DFT results

CH3 adsorbed on Ir(100) by rev-vdW-DF2 → d_min(C–Ir), adsorbate C to surface Ir 2.10 Å, d_min(H–Ir), adsorbate H to surface Ir 1.84 Å, d_max(C-H) within the adsorbate 1.20 Å